Crystal & System & Method & Remark & Q$_{Bader}$ of O (ground state) [e] & Bader charge on O in the core-hole state, including the charge of the hole [e] \\
\hline
silanol-terminated SiO$_2$ (α-cristobalite, (101) face) with 4.9 single ≡Si–OH sites per nm² & surface O atom (bonded to Si, and to Hf of the adsorbate; 0.1 Å above the adsorbate-free surface's top heavy atom) beside the adsorbed product of the step O-Hf(MeCp)2(OMe)* + NH3 → O-Hf(MeCp)2(NH2)* + MeOH (earlier: Hf(MeCp)2Me(OMe) binds at O-H and loses Me as CH4), coverage 0.61 per nm² & r2SCAN on r2SCAN+rVV10 geometries & the product may have lower forms & -1.47 & -0.84 \\